Calculated properties

With PBEsol+DMFT, we obtain for MgVCo4Ga2 (space group #123) (in the unit cell of MgVRh4Ga2) a largest local d moment surviving at long times in the paramagnet of 0.441 Bohr magnetons, a largest instantaneous d-shell magnetic moment of 1.837 Bohr magnetons and a QP mass enhancement of 1.880.